Simulation summary

Mg2CdZn2Te5 [I-4m2] | PET-OMAD-S (machine-learned potential) | bulk modulus: 40 GPa
As2Ni2Sr [No. 139], (100) biaxial strain, ε = +1.5% | r2SCAN | lowest optical phonon at the zone centre (negative if imaginary): -34.52 cm⁻¹
AlNb [No. 11] | PBEsol | bulk modulus: 152 GPa
ordered Zr0.5Ti0.5GeSb [No. 99] | PBEsol | formation energy: -0.59 eV/atom
O2S3Sb2Sr2 [No. 12], (001) biaxial strain, ε = -2.4% | PBEsol | volume: 20.6 Å³/atom
RbHgScF6 [P312] | HSE06 | computed band gap: 5.41 eV
ordered In0.25Al0.25Ga0.5Te0.25Se0.75 [No. 8], ε_biax = +1.6% in the (100) plane, all other strains zero | r2SCAN+D3(BJ) | energy relative to the unstrained cell: 4.467 meV/atom | mean in-plane stress, positive in tension: 1.566 GPa
Mo4AsP7 [P3m1] | PET-OMAD-S (machine-learned potential) | bulk modulus: 139 GPa
Cd5S4Se [R3m], at 2 GPa | PET-OMat-S (machine-learned potential) (remark: without LO-TO splitting) | highest zone-center phonon frequency: 294 cm-1
Ag2F6Sn [No. 162] | r2SCAN | lowest optical phonon at the zone centre (negative if imaginary): 13.09 cm⁻¹ | mean electronic relative permittivity: 2.641 | long-wavelength refractive index (mean over directions): 1.625
Ba2MnSe6Ti [No. 164], (0001) biaxial strain, ε = +0.75% | r2SCAN (remark: not the ground state) | lattice constant a: 7.103 Å | lattice constant c: 6.029 Å | density: 5.365 g/cm³ | mean distance to the nearest neighbour: 2.707 Å | shortest distance from Ti to its first shell of neighbours: 2.554 Å | longest distance from Ti to its first shell of neighbours: 2.554 Å
ordered ZnS0.25Te0.75 [No. 121] | HSEsol+SOC | volume: 25.5 Å³/atom